{"formula": "Ag2HgSiSeS3", "sg": "Cm, #8", "xc": "G0W0@r²SCAN (with r²SCAN's spin-orbit coupling added)", "calculated minimum direct band gap (G0W0+SOC) [eV]": 1.65, "calculated difference between the direct and fundamental band gaps (G0W0+SOC) [eV]": 0.17}
{"formula": "half-Heusler LiMgP", "sg": "F-43m, #216", "xc": "G0W0@r²SCAN", "calculated minimum direct band gap (G0W0+SOC) [eV]": 3.81, "calculated difference between the direct and fundamental band gaps (G0W0+SOC) [eV]": 1.07}
{"formula": "monticellite (CaMgSiO4)", "sg": "Pnma", "xc": "G0W0@r²SCAN", "calculated minimum direct band gap (G0W0+SOC) [eV]": 8.02, "calculated difference between the direct and fundamental band gaps (G0W0+SOC) [eV]": 0.00}
{"formula": "indium gallium oxide (In2Ga4O9)", "sg": "P-3c1, #165", "xc": "G0W0@r²SCAN (with r²SCAN's spin-orbit coupling added)", "calculated minimum direct band gap (G0W0+SOC) [eV]": 4.20, "calculated difference between the direct and fundamental band gaps (G0W0+SOC) [eV]": 0.09}
{"formula": "strontium lead titanium oxide (SrPbTi2O6)", "sg": "Amm2, #38", "xc": "G0W0@r²SCAN (with r²SCAN's spin-orbit coupling added)", "calculated minimum direct band gap (G0W0+SOC) [eV]": 3.49, "calculated difference between the direct and fundamental band gaps (G0W0+SOC) [eV]": 0.00}
{"formula": "lithium cadmium titanium oxide (Li2CdTiO4)", "sg": "I-42m, #121", "xc": "G0W0@r²SCAN (with r²SCAN's spin-orbit coupling added)", "calculated minimum direct band gap (G0W0+SOC) [eV]": 5.84, "calculated difference between the direct and fundamental band gaps (G0W0+SOC) [eV]": 0.76}
{"formula": "Sb4Se3S3", "sg": "Pmc21", "xc": "G0W0@r²SCAN (with r²SCAN's spin-orbit coupling added)", "calculated minimum direct band gap (G0W0+SOC) [eV]": 1.59, "calculated difference between the direct and fundamental band gaps (G0W0+SOC) [eV]": 0.12}
{"formula": "Sn2(BF4)F3", "sg": "P21/c", "xc": "G0W0@r²SCAN (with r²SCAN's spin-orbit coupling added)", "calculated minimum direct band gap (G0W0+SOC) [eV]": 7.45, "calculated difference between the direct and fundamental band gaps (G0W0+SOC) [eV]": 0.05}
{"formula": "ZnAl4As4Se", "sg": "R3m, #160", "xc": "G0W0@r²SCAN (with r²SCAN's spin-orbit coupling added)", "calculated minimum direct band gap (G0W0+SOC) [eV]": 2.67, "calculated difference between the direct and fundamental band gaps (G0W0+SOC) [eV]": 0.31}
{"formula": "As2TeSe2", "sg": "P21/c, #14", "xc": "G0W0@r²SCAN (with r²SCAN's spin-orbit coupling added)", "calculated minimum direct band gap (G0W0+SOC) [eV]": 1.95, "calculated difference between the direct and fundamental band gaps (G0W0+SOC) [eV]": 0.19}
{"formula": "Ga2TeSe2", "sg": "I41md, #109", "xc": "G0W0@r²SCAN (with r²SCAN's spin-orbit coupling added)", "calculated minimum direct band gap (G0W0+SOC) [eV]": 2.92, "calculated difference between the direct and fundamental band gaps (G0W0+SOC) [eV]": 0.10}
{"formula": "ZnAlSbTe", "sg": "R3m", "xc": "G0W0@r²SCAN (with r²SCAN's spin-orbit coupling added)", "calculated minimum direct band gap (G0W0+SOC) [eV]": 2.06, "calculated difference between the direct and fundamental band gaps (G0W0+SOC) [eV]": 0.00}
{"formula": "Pb3(BO3)2", "sg": "C2/m, #12", "xc": "G0W0@r²SCAN (with r²SCAN's spin-orbit coupling added)", "calculated minimum direct band gap (G0W0+SOC) [eV]": 4.52, "calculated difference between the direct and fundamental band gaps (G0W0+SOC) [eV]": 0.17}
{"formula": "strontium zirconium oxide (Sr4Zr3O10)", "sg": "Pbca, #61", "xc": "G0W0@r²SCAN (with r²SCAN's spin-orbit coupling added)", "calculated minimum direct band gap (G0W0+SOC) [eV]": 5.99, "calculated difference between the direct and fundamental band gaps (G0W0+SOC) [eV]": 0.06}
{"formula": "barium tin oxide (Ba2Sn3O8)", "sg": "C2/m, #12", "xc": "G0W0@r²SCAN (with r²SCAN's spin-orbit coupling added)", "calculated minimum direct band gap (G0W0+SOC) [eV]": 4.99, "calculated difference between the direct and fundamental band gaps (G0W0+SOC) [eV]": 0.56}
{"formula": "ordered Mg0.8Zn0.2Se", "sg": "R3m, #160", "xc": "G0W0@r²SCAN (with r²SCAN's spin-orbit coupling added)", "calculated minimum direct band gap (G0W0+SOC) [eV]": 3.47, "calculated difference between the direct and fundamental band gaps (G0W0+SOC) [eV]": 0.00}
{"formula": "CsPI3", "sg": "P21/c, #14", "xc": "G0W0@r²SCAN (with r²SCAN's spin-orbit coupling added)", "calculated minimum direct band gap (G0W0+SOC) [eV]": 3.29, "calculated difference between the direct and fundamental band gaps (G0W0+SOC) [eV]": 0.15}
{"formula": "AgCdGaTe3", "sg": "C2221", "xc": "G0W0@r²SCAN (with r²SCAN's spin-orbit coupling added)", "calculated minimum direct band gap (G0W0+SOC) [eV]": 1.12, "calculated difference between the direct and fundamental band gaps (G0W0+SOC) [eV]": 0.00}
{"formula": "Y2O2Se", "sg": "P-3m1, #164", "xc": "G0W0@r²SCAN (with r²SCAN's spin-orbit coupling added)", "calculated minimum direct band gap (G0W0+SOC) [eV]": 3.88, "calculated difference between the direct and fundamental band gaps (G0W0+SOC) [eV]": 0.09}
{"formula": "GaPO4", "sg": "C2221, #20", "xc": "G0W0@r²SCAN (with r²SCAN's spin-orbit coupling added)", "calculated minimum direct band gap (G0W0+SOC) [eV]": 8.38, "calculated difference between the direct and fundamental band gaps (G0W0+SOC) [eV]": 0.00}
{"formula": "zinc-blende GaSb", "sg": "F-43m", "xc": "G0W0@r²SCAN (with r²SCAN's spin-orbit coupling added)", "calculated minimum direct band gap (G0W0+SOC) [eV]": 0.57, "calculated difference between the direct and fundamental band gaps (G0W0+SOC) [eV]": 0.00}
{"formula": "K2RuONBr5", "sg": "Pnma, #62", "xc": "G0W0@r²SCAN (with r²SCAN's spin-orbit coupling added)", "calculated minimum direct band gap (G0W0+SOC) [eV]": 3.64, "calculated difference between the direct and fundamental band gaps (G0W0+SOC) [eV]": 0.00}
{"formula": "SbSiTe3", "sg": "R-3, #148", "xc": "G0W0@r²SCAN (with r²SCAN's spin-orbit coupling added)", "calculated minimum direct band gap (G0W0+SOC) [eV]": 0.61, "calculated difference between the direct and fundamental band gaps (G0W0+SOC) [eV]": 0.00}
{"formula": "ordered Hf0.5Zr0.5S3", "sg": "Pm, #6", "xc": "G0W0@r²SCAN (with r²SCAN's spin-orbit coupling added)", "calculated minimum direct band gap (G0W0+SOC) [eV]": 2.34, "calculated difference between the direct and fundamental band gaps (G0W0+SOC) [eV]": 0.09}
{"formula": "strontium bismuth iodide (Sr8Bi5I)", "sg": "I-4, #82", "xc": "G0W0@r²SCAN (with r²SCAN's spin-orbit coupling added)", "calculated minimum direct band gap (G0W0+SOC) [eV]": 0.99, "calculated difference between the direct and fundamental band gaps (G0W0+SOC) [eV]": 0.00}
{"formula": "GaAl3As4", "sg": "P-43m", "xc": "G0W0@r²SCAN (with r²SCAN's spin-orbit coupling added)", "calculated minimum direct band gap (G0W0+SOC) [eV]": 2.27, "calculated difference between the direct and fundamental band gaps (G0W0+SOC) [eV]": 0.19}
{"formula": "cubic pyrochlore Cd2Nb2O7", "xc": "G0W0@r²SCAN (with r²SCAN's spin-orbit coupling added)", "calculated minimum direct band gap (G0W0+SOC) [eV]": 3.99, "calculated difference between the direct and fundamental band gaps (G0W0+SOC) [eV]": 0.40}
{"formula": "HfSi2O6", "sg": "C2/c", "xc": "G0W0@r²SCAN (with r²SCAN's spin-orbit coupling added)", "calculated minimum direct band gap (G0W0+SOC) [eV]": 9.00, "calculated difference between the direct and fundamental band gaps (G0W0+SOC) [eV]": 0.04}
{"formula": "BiInSe3", "sg": "Ama2", "xc": "G0W0@r²SCAN (with r²SCAN's spin-orbit coupling added)", "calculated minimum direct band gap (G0W0+SOC) [eV]": 1.84, "calculated difference between the direct and fundamental band gaps (G0W0+SOC) [eV]": 0.24}
{"formula": "cesium silver telluride (Cs3AgTe2)", "sg": "R-3c, #167", "xc": "G0W0@r²SCAN (with r²SCAN's spin-orbit coupling added)", "calculated minimum direct band gap (G0W0+SOC) [eV]": 3.40, "calculated difference between the direct and fundamental band gaps (G0W0+SOC) [eV]": 0.00}
{"formula": "potassium thallium sulfide (KTlS)", "sg": "P21/m, #11", "xc": "G0W0@r²SCAN (with r²SCAN's spin-orbit coupling added)", "calculated minimum direct band gap (G0W0+SOC) [eV]": 2.88, "calculated difference between the direct and fundamental band gaps (G0W0+SOC) [eV]": 0.26}
{"formula": "lead tungsten oxide (Pb2WO5)", "sg": "C2/m, #12", "xc": "G0W0@r²SCAN (with r²SCAN's spin-orbit coupling added)", "calculated minimum direct band gap (G0W0+SOC) [eV]": 4.75, "calculated difference between the direct and fundamental band gaps (G0W0+SOC) [eV]": 0.32}